## LaCrOSe₂(010) surface (C2/m), thickness t = 7.7 Å
LDA results
E_vac − EF: 3.72 eV

## Rh₃In₄(0001) surface (R-3m), thickness t = 7.2 Å
vdW-DF-cx results
E_vac − EF: 4.30 eV

## copper(II) hexafluorozirconate (CuZrF₆) (C2/m), (001) facet, thickness t = 12.4 Å
PBEsol+DMFT results
highest long-lived on-site d-electron moment in the paramagnetic (PM) phase: 0.975 μ_B
max. d-shell μ_inst: 0.990 μ_B

## CaZnAsH (R-3m), As_Zn× defect, 56-atom host supercell
PBEsol results
total spin magnetic moment of the cell: 1 μ_B
maximum site-projected spin moment: 0.133 μ_B

## chalcostibite copper antimony disulfide, Ag_Sb defect, 1/8 substitution
r2SCAN+D3(BJ)+SOC results
remark: doubtful: it includes the strain energy of another functional's geometry
substitutional energy: 1.04 eV

## Ra₂TlTaO₆ (Fm-3m)
PBEsol results
E_form: -2.44 eV atom⁻¹

## Y₆AuAg₅(001) surface (P2/m), thickness t = 15.2 Å
PBEsol results
surface energy σ: 1.14 J/m²

## Ga₄NPAs₂ (I-42m)
GFN1-xTB (tight binding) results
V/N: 20.3 Å³/atom

## CaNiRuGe₂ (I-4m2), Nᵢ× defect, 25-atom host supercell
HSE03 results
DOS near EF (about ±0.4 eV): 0.302 states/eV per atom

## HfAuCuIn (F-43m)
PBEsol results
elastic tensor component C44: 65.29 GPa
Poisson's ratio (Voigt–Reuss–Hill average): 0.385
longitudinal wave velocity of the polycrystalline aggregate: 3.796 km/s
aggregate shear-wave velocity VS: 1.644 km/s
elastic Debye temperature θD: 213.4 K

## LuCo₂Ge₂(100) surface (I4/mmm), thickness t = 7.7 Å
vdW-DF-cx results
DOS near EF (about ±0.2 eV): 0.812 states/eV per atom

## BaSc4Al5 (P4/mmm)
PBEsol results
remark: without LO-TO splitting
top zone-centre optical mode: 280 cm⁻¹

## PdNi₂P, (010) surface slab, ~8 Å thick, indexed on the ordered crystal's axes
PBEsol results
DOS near EF (about ±0.2 eV): 0.634 states/eV per atom

## W2V2S5Te3 (Pm)
SCAN+rVV10 results
V/N: 20.7 Å³/atom

## NiCo₂Ge₂ (P-6m2)
r2SCAN+rVV10 results
remark: not the ground state
E_form: -0.07 eV atom⁻¹

## LuHCl, C substituting for H in a sheet, 1 in 8
PBEsol results
total spin magnetic moment of the cell: 1 μ_B
maximum site-projected spin moment: 0.185 μ_B